Computed values

Zr9Mo4O3 (space group P63/mmc)
functional: r2SCAN
TDDFT absorption depth at 30.4 nm: 8.4 nm
TDDFT absorption depth at 58.4 nm: 15.2 nm
reflectance at a wavelength of 30.4 nm from time-dependent density functional theory: 3.29 %
reflectance at a wavelength of 58.4 nm from time-dependent density functional theory: 7.5 %

Ag2MgO4 (space group I41/amd)
functional: Boltzmann equation in the hybrid HSE06
κC/(κP + κC) at 300 K (phonon BTE, HSE06): 1.89 %
κL,max/κL,min at 300 K (HSE06, BTE): 7.29
lattice thermal conductivity along the least conductive direction at 300 K (BTE, HSE06): 4.90 W/(m K)
mode-averaged phonon linewidth normalized by frequency at 300 K with the HSE06 hybrid functional: 1.1 %
HSE06 lattice thermal conductivity κ_lat at 300 K, averaged over x, y and z: 25.46 W/(m K)

titanium copper oxide (Ti3Cu2O) (space group P4_132, #213), (211) facet
functional: r2SCAN+rVV10
E_surf: 2.31 J m⁻²

SbSc5Se5 (space group Cm, #8), (10-1) facet
functional: r2SCAN
E_surf: 0.47 J m⁻²

melilite-type Ba2Ge2MgO7, (001) facet
functional: r2SCAN
E_surf: 0.91 J m⁻²

gallium aluminum telluride (Ga2AlTe3) (space group C2/m, #12)
functional: strained cells' levels (r2SCAN, without spin-orbit coupling)
valence-band deformation potential: 1.8 eV

strontium molybdenum nitride (Sr5MoN5) (space group C2/m, #12)
functional: r2SCAN+rVV10
density: 4.10 g/cm^3
energy above the convex hull of competing phases: 26 meV atom⁻¹
E_coh per atom: 4.63 eV per atom

Ga2VO4 (space group Imma)
functional: r2SCAN
formation energy per atom: -2.14 eV per atom

Zr-Zn-In compound Zr2ZnIn3 (space group Cmmm, #65)
functional: anisotropic Eliashberg theory in PBEsol
Tc (aniso. Eliashberg): 0.0 K

Zn2GaO2N (space group P63mc)
functional: HSE06
atomic volume: 11.7 Å³ per atom

Tl4SiS4 (space group P21/c)
functional: HSE06
calculated band gap: 2.65 eV
expt.: Tl4SiS4 (phase not stated): band gap 2.2 eV

La5SSb4 (space group I4/m, #87), (310) facet
functional: r2SCAN+rVV10
work function Φ: 3.39 eV

titanium niobium nitride (Ti4NbN4) (space group I4/m, #87)
functional: r2SCAN
formation energy per atom: -1.71 eV per atom

SrGa3Ge (space group I4mm), (101) surface
functional: r2SCAN
E_surf: 0.71 J m⁻²

SrGe(BO3)2 (space group R-3)
functional: HSE06
calculated minimum direct energy gap: 6.84 eV
calculated band gap including spin-orbit coupling: 6.50 eV

cobalt ruthenium silicide (CoRu6Si) (space group P4/mmm, #123)
functional: r2SCAN
elastic shear modulus: 120 GPa
elastic modulus: 316 GPa